Computed values

DFT (r2SCAN) predicts that CaLa<sub>3</sub>Co<sub>8</sub>P<sub>8</sub> (No. 123) has a mean Bader charge on calcium atoms of 1.38 e, a mean Bader charge on lanthanum atoms of 1.55 e, a mean Bader charge on cobalt atoms of 0.08 e and a mean Bader charge on phosphorus atoms of -0.83 e.
DFT (r2SCAN) predicts that Y<sub>5</sub>AgGa<sub>2</sub> (No. 140) has a mean Bader charge on yttrium atoms of 1.35 e, a mean Bader charge on silver atoms of -2.60 e and a mean Bader charge on gallium atoms of -2.08 e.
DFT (r2SCAN) predicts that Ca<sub>8</sub>RhSn<sub>2</sub> (No. 12) has a mean Bader charge on calcium atoms of 1.19 e, a mean Bader charge on rhodium atoms of -4.05 e and a mean Bader charge on tin atoms of -2.74 e.
r2SCAN+rVV10 gives 1T-CoTe<sub>2</sub> a mean Bader charge on cobalt atoms of 0.09 e and a mean Bader charge on tellurium atoms of -0.04 e.
DFT (r2SCAN) gives Hf<sub>2</sub>RuPt (No. 63) a mean Bader charge on hafnium atoms of 1.73 e, a mean Bader charge on ruthenium atoms of -1.40 e and a mean Bader charge on platinum atoms of -2.07 e.
DFT (r2SCAN) predicts that NaAc<sub>2</sub>InS<sub>5</sub> (No. 36) has a mean Bader charge on sodium atoms of 0.85 e, a mean Bader charge on indium atoms of 1.33 e, a mean Bader charge on actinium atoms of 2.10 e and a mean Bader charge on sulfur atoms of -1.27 e.
r2SCAN+rVV10 predicts that UHfS4 (Imma) has a mean Bader charge on uranium atoms of 2.12 e, a mean Bader charge on hafnium atoms of 2.21 e and a mean Bader charge on sulfur atoms of -1.08 e.
DFT (r2SCAN) gives Rh5Ir4 (I4/mmm) a mean Bader charge on rhodium atoms of 0.06 e and a mean Bader charge on iridium atoms of -0.07 e.
r2SCAN+U predicts that Ag3UI2Br6 (C2/m) has a mean Bader charge on silver atoms of 0.46 e, a mean Bader charge on uranium atoms of 2.28 e, a mean Bader charge on iodine atoms of -0.33 e and a mean Bader charge on bromine atoms of -0.50 e.
DFT (r2SCAN) gives BiMgO(PO<sub>4</sub>) (No. 14) a mean Bader charge on bismuth atoms of 2.00 e, a mean Bader charge on magnesium atoms of 1.78 e, a mean Bader charge on phosphorus atoms of 3.88 e and a mean Bader charge on oxygen atoms of -1.53 e.
r2SCAN+rVV10 gives Cs<sub>2</sub>SBr<sub>6</sub> (No. 225) a mean Bader charge on cesium atoms of 0.85 e, a mean Bader charge on sulfur atoms of 0.52 e and a mean Bader charge on bromine atoms of -0.37 e.
DFT (r2SCAN) predicts that Ca<sub>2</sub>Pd<sub>5</sub>Ga<sub>5</sub> (No. 47) has a mean Bader charge on calcium atoms of 1.43 e, a mean Bader charge on palladium atoms of -0.70 e and a mean Bader charge on gallium atoms of 0.13 e.